Computed values

* TlCuO in Cmcm, #63: HSE06 hybrid DFT calculated Eg 1.24 eV
* KTaW2O9 in Cm, #8: r2SCAN meta-GGA (remark: without LO-TO splitting) highest phonon wavenumber at q = 0 (without LO–TO splitting) 994 cm⁻¹
* Na3CaNiGe in P4/nmm, #129: r2SCAN meta-GGA energy width ΔE of the transparent range above the lowest plasmon resonance 0.00 eV, bandwidth of hyperbolic dispersion 0.00 eV, CIELAB chroma 12, L* colour parameter 85, red–green coordinate a* 3, b* color value (+ yellow, − blue) 12
* Li13Mg8Cu15Sb4 in P-3m1, #164: r2SCAN meta-GGA total magnetic moment per atom 0.00 μB per atom
* LiLaSbAs in P4/nmm: r2SCAN meta-GGA heat of formation -1.16 eV/atom
* HoAgSb2 in P4/nmm, #129: r2SCAN+rVV10 heat of formation -0.69 eV/atom
* Ba2PdO3 in Immm: r2SCAN meta-GGA (remark: or more) hole effective mass in the heaviest direction 50 m_0
* ZrSiAs in P4/nmm, #129: DFT (PBEsol) total magnetic moment per atom 0.00 μB per atom